When Au1 Ba2 Pt3 Si4 (P-4m2, tetragonal) is calculated with r2SCAN meta-GGA, the width of hyperbolic range is 0.00 eV and the mean interband ε2 from 800 to 2500 nm is 34.
When Mg2 Pd1 Zr1 (Cmcm, orthorhombic) is calculated with r2SCAN meta-GGA, the width of hyperbolic range is 0.00 eV and the mean interband ε2 from 800 to 2500 nm is 42.
When ZrNi4Ga3 (R-3m) is calculated with r2SCAN meta-GGA, the width of hyperbolic range is 0.00 eV and the mean interband ε2 from 800 to 2500 nm is 38.
When Ba3 In2 Pt7 (R-3m, rhombohedral) is calculated with r2SCAN meta-GGA, the width of hyperbolic range is 0.00 eV and the mean interband ε2 from 800 to 2500 nm is 35.
When Ca3 Ga4 Ni2 (C2/m, monoclinic) is calculated with r2SCAN meta-GGA, the width of hyperbolic range is 0.00 eV and the mean interband ε2 from 800 to 2500 nm is 32.
When In2 Ir1 Mg4 Ni1 (P-6m2, hexagonal) is calculated with r2SCAN meta-GGA, the width of hyperbolic range is 0.00 eV and the mean interband ε2 from 800 to 2500 nm is 23.
We ran r2SCAN meta-GGA on Nb1 Pd1 Ta6 (Cmmm, orthorhombic) and found that its width of hyperbolic range is 0.00 eV and its mean interband ε2 from 800 to 2500 nm is 71.
We ran r2SCAN meta-GGA on Co6 Sc1 Si6 (P6/mmm, hexagonal) and found that its width of hyperbolic range is 0.31 eV and its mean interband ε2 from 800 to 2500 nm is 29.